Calculated properties

Task: estimate the HSE06 ΔSCF on r2SCAN geometries result for the metal atom (of those within 4 Å) whose 1s level changes most at an O vacancy (charge +2) in amorphous InGaZnO4 (cooled at 270 K/ps) (remark: not checked against measurements; a learned potential made the glass; some sites aren't minima in HSE06; some sites include a lasting rearrangement of the glass).
Answer: 1σ of the In 3d CLS (N = 13 sites with In as that atom) 0.28 eV

Q: What does LAK ΔSCF on r2SCAN geometries give for the nearest metal to an H on metal at an O vacancy holding one H (charge +1) in amorphous In-Zn mixed oxide with a molar In-to-Zn ratio of 5:1 (remark: not checked against measurements; a learned potential made the glass)?
A: The 1σ of the In 3d CLS (N = 4 sites with In as that atom) is 0.34 eV.

Task: estimate the LAK ΔSCF on r2SCAN geometries result for a metal with a share of the trapped electrons at interstitial H (charge -1; with two electrons trapped on metals) in amorphous In-Ga mixed oxide with a molar In-to-Ga ratio of 3:1 (remark: not checked against measurements; a learned potential made the glass; most sites may ionize in a larger cell; some sites aren't minima in HSE06; some sites include a lasting rearrangement of the glass; most sites are probably less stable than at charge +1).
Answer: 1σ of the In 3d CLS (N = 25 sites with In as that atom) 0.26 eV

Q: What does r2SCAN ΔSCF give for a metal with a share of the trapped electrons at interstitial H (charge -1; with two electrons trapped on metals) in amorphous In-Ga mixed oxide with a molar In-to-Ga ratio of 2:1 (remark: not checked against measurements; a learned potential made the glass; some sites may ionize in a larger cell; some sites aren't minima in HSE06; some sites include a lasting rearrangement of the glass; most sites are probably less stable than at charge +1)?
A: The 1σ of the In 3d CLS (N = 11 sites with In as that atom) is 0.28 eV.

Task: estimate the r2SCAN ΔSCF result for a metal with a share of the trapped electrons at an O vacancy holding one H (charge -1; with two electrons trapped on metals) in In2O3 with an amorphous structure (remark: not checked against measurements; a learned potential made the glass; most sites may ionize in a larger cell; some sites include a lasting rearrangement of the glass; most sites are probably less stable than at charge +1).
Answer: 1σ of the In 3d CLS (N = 5 sites with In as that atom) 0.22 eV

Q: What does r2SCAN ΔSCF give for a metal with a share of the trapped electrons at interstitial H (charge -1; with two electrons trapped on metals) in amorphous In-Ga-Zn oxide (In:Ga:Zn = 1:1:2) (remark: not checked against measurements; a learned potential made the glass; some sites may ionize in a larger cell; some sites aren't minima in HSE06; most sites include a lasting rearrangement of the glass; most sites are probably less stable than at charge +1)?
A: The 1σ of the In 3d CLS (N = 20 sites with In as that atom) is 0.28 eV.

Task: estimate the r2SCAN ΔSCF result for a metal with a share of the trapped electrons at an O vacancy holding one H (charge -1; with two electrons trapped on metals) in amorphous In-Zn mixed oxide with a molar In-to-Zn ratio of 1:1 (remark: not checked against measurements; a learned potential made the glass; most sites may ionize in a larger cell; some sites aren't minima in HSE06; most sites are probably less stable than at charge +1).
Answer: 1σ of the In 3d CLS (N = 8 sites with In as that atom) 0.23 eV

Task: estimate the HSE06 ΔSCF on r2SCAN geometries result for the nearest metal to an H on metal at an O vacancy holding one H (charge -1; with two electrons trapped on metals) in amorphous 2:1:2 indium-gallium-zinc oxide (remark: not checked against measurements; a learned potential made the glass; most sites may ionize in a larger cell; some sites aren't minima in HSE06; some sites include a lasting rearrangement of the glass; most sites are probably less stable than at charge +1).
Answer: 1σ of the In 3d CLS (N = 5 sites with In as that atom) 0.20 eV

Q: What does HSE06 ΔSCF on r2SCAN geometries give for the metal atom (of those within 4 Å) whose 1s level changes most at interstitial H (charge +1) in amorphous 2:1:3 indium-gallium-zinc oxide (remark: not checked against measurements; a learned potential made the glass)?
A: The 1σ of the In 3d CLS (N = 4 sites with In as that atom) is 0.49 eV.